When Cu(Fe)× in LaFe4Cu3O12 (Im-3, no. 204) (40-atom supercell) is calculated with HSE12s (remark: doubtful: the run may have ended in a false, metastable or unconverged electronic or spin state), the total spin moment per cell is 25 μB.

We ran r²SCAN on Cd substituting for Cu in CuAlSe2 (P42/m) (1 in 8) and found that its total spin moment per cell is 1 μB and its highest spin magnetic moment among all atomic sites is 0.271 μB.

We ran GGA-PBEsol on Va(Nb)× in TaNbO5 (C2, no. 5) (28-atom supercell) and found that its total spin moment per cell is 1 μB and its highest spin magnetic moment among all atomic sites is 0.287 μB.

We ran HSEsol on As(Se)× in a sheet of AsSeCl (36-atom supercell) (remark: doubtful) and found that its total spin moment per cell is 1 μB.

When Cu(Si) in SiN2 (Pa-3, no. 205) (substituted fraction x = 1/8) is calculated with vdW-DF2, the total spin moment per cell is 1 μB and the highest spin magnetic moment among all atomic sites is 0.374 μB.

We ran r2SCAN+rVV10 on C(O) (3-fold site) in orthorhombic perovskite CaZrO3 (substituted fraction x = 1/24) and found that its total spin moment per cell is 2 μB and its highest spin magnetic moment among all atomic sites is 1.175 μB.

When Hg(Ga) (site 2 of 3) in In5Ga3Se5S3 (P3m1, no. 156) (16.7% Hg doping) is calculated with rVV10 (remark: doubtful), the total spin moment per cell is 0.144 μB and the highest spin magnetic moment among all atomic sites is 0.066 μB.

When In(S) (site 1 of 3) in HfS3 (P2_1/m, no. 11) (4.17% In doping) is calculated with RS-DDH (remark: doubtful), the total spin moment per cell is 1 μB.

When Va(Cr)× in Rb2CrF5 (P4/mmm, no. 123) (32-atom supercell) is calculated with r²SCAN (remark: doubtful: the moment doesn't fit the electron count, so bands are partly filled on this k-mesh), the total spin moment per cell is 1.591 μB and the highest spin magnetic moment among all atomic sites is 1.893 μB.

When P(Zn) in ZnTe (substituted fraction x = 1/16) is calculated with GGA-PBEsol (remark: doubtful), the total spin moment per cell is 0.996 μB and the highest spin magnetic moment among all atomic sites is 0.218 μB.

We ran GGA-PBEsol on Sb(S) (site 2 of 2) in 4H-ZnS (substituted fraction x = 1/16) (remark: doubtful: the moment doesn't fit the electron count, so bands are partly filled on this k-mesh) and found that its total spin moment per cell is 0.556 μB and its highest spin magnetic moment among all atomic sites is 0.134 μB.

We ran optPBE-vdW on Ga(Ti) in MgTiF6 (R-3, no. 148) (substituted fraction x = 1/4) and found that its total spin moment per cell is 1 μB and its highest spin magnetic moment among all atomic sites is 0.125 μB.

When Pb(Ga) (12-fold site) in ZrMnGa5 (P4/mmm, no. 123) (substituted fraction x = 1/20) is calculated with HSE (remark: doubtful), the total spin moment per cell is 11.1 μB.

When P(O) (5-fold site) in MgV2O6 (C2/m, no. 12) (substituted fraction x = 1/36) is calculated with r²SCAN, the total spin moment per cell is 1 μB and the highest spin magnetic moment among all atomic sites is 0.833 μB.

We ran GGA-PBEsol on Cu substituting for Hg in Cd3HgS3Se (Cm) (1 in 4) (remark: doubtful) and found that its total spin moment per cell is 0.481 μB and its highest spin magnetic moment among all atomic sites is 0.147 μB.

When Cl(S) (site 1 of 3) in BaCaGeS4 (P2_1/m, no. 11) (substituted fraction x = 1/16) is calculated with r²SCAN, the total spin moment per cell is 1 μB and the highest spin magnetic moment among all atomic sites is 0.219 μB.

We ran SOGGA on Si(O) in Mg2GeO4 (Fd-3m, no. 227) (substituted fraction x = 1/32) and found that its total spin moment per cell is 1.998 μB and its highest spin magnetic moment among all atomic sites is 0.517 μB.

We ran mBEEF on Va(Zn)× in MgCdZnO3 (P-4m2, no. 115) (48-atom supercell) and found that its total spin moment per cell is 1.998 μB and its highest spin magnetic moment among all atomic sites is 0.423 μB.

We ran r²SCAN on Va(Cs)× in Cs2LiTlCl6 (Fm-3m, no. 225) (30-atom supercell) (remark: doubtful: the moment doesn't fit the electron count, so bands are partly filled on this k-mesh) and found that its total spin moment per cell is 0.766 μB and its highest spin magnetic moment among all atomic sites is 0.087 μB.

We ran AM05 on Sc(i)× in CsScS2 (R-3m, no. 166) (28-atom supercell) (remark: doubtful: the moment doesn't fit the electron count, so bands are partly filled on this k-mesh) and found that its total spin moment per cell is 1.529 μB and its highest spin magnetic moment among all atomic sites is 0.288 μB.

We ran GGA-PBEsol on Va(Sc)× (site 1 of 2) in Sc2S3 (C2/c, no. 15) (30-atom supercell) (remark: doubtful) and found that its total spin moment per cell is 0.185 μB and its highest spin magnetic moment among all atomic sites is 0.033 μB.

When H(i)× in BaV2F6 (P-31m, no. 162) (27-atom supercell) is calculated with r²SCAN (remark: not the ground state), the total spin moment per cell is 17 μB and the highest spin magnetic moment among all atomic sites is 2.329 μB.

When Va(O)× (next to 6 Ba) in Ba3CrO5 (I4/mcm, no. 140) (36-atom supercell) is calculated with GGA-PBEsol, the total spin moment per cell is 10 μB and the highest spin magnetic moment among all atomic sites is 1.674 μB.

We ran r2SCAN+rVV10 on P(O) (site 1 of 6) in CoI2O6 (P2_1, no. 4) (substituted fraction x = 1/24) and found that its total spin moment per cell is 11 μB and its highest spin magnetic moment among all atomic sites is 2.627 μB.

When Bi substituting for Si (next to 3 Ge and 1 Sn) in Sn5Ge4Si3 (P3m1) (1 in 9) is calculated with vdW-DF2 (remark: doubtful), the total spin moment per cell is 0.335 μB and the highest spin magnetic moment among all atomic sites is 0.032 μB.

When a vanadium dopant on a Hf site (site 1 of 2) in Hf4ZrS10 (P-3m1, no. 164) (substituted fraction x = 1/12) is calculated with r2SCAN+D3(BJ)-ATM, the total spin moment per cell is 1 μB and the highest spin magnetic moment among all atomic sites is 1.200 μB.

We ran PBEsol+D3(BJ) on Va(Zn)× in BeZnTe2 (P-4m2, no. 115) (32-atom supercell) (remark: doubtful: the moment doesn't fit the electron count, so bands are partly filled on this k-mesh) and found that its total spin moment per cell is 0.886 μB and its highest spin magnetic moment among all atomic sites is 0.084 μB.

We ran r2SCAN+rVV10 on W(V) in MgVO3 (Cmcm, no. 63) (substituted fraction x = 1/8) and found that its total spin moment per cell is 7 μB and its highest spin magnetic moment among all atomic sites is 0.800 μB.

When Cr(Sn) in ilmenite CdSnO3 (substituted fraction x = 1/8) is calculated with GGA-PBEsol, the total spin moment per cell is 1.926 μB and the highest spin magnetic moment among all atomic sites is 1.672 μB.

When Cu(Mg) in KMg4Sb3 (P4/mmm, no. 123) (substituted fraction x = 1/16) is calculated with PBEsol+U (remark: doubtful), the total spin moment per cell is 0.246 μB and the highest spin magnetic moment among all atomic sites is 0.029 μB.

When Ni(Y)× in YNiO3 (R-3c, no. 167) (40-atom supercell) is calculated with HSE12s (remark: doubtful), the total spin moment per cell is 5 μB and the highest spin magnetic moment among all atomic sites is 1.841 μB.

We ran AM05+U on Va(O)× in MnO (R-3m, no. 166) (28-atom simulation cell, -3.6% equibiaxial strain parallel to (0001)) and found that its total spin moment per cell is 0.000 μB and its highest spin magnetic moment among all atomic sites is 4.590 μB.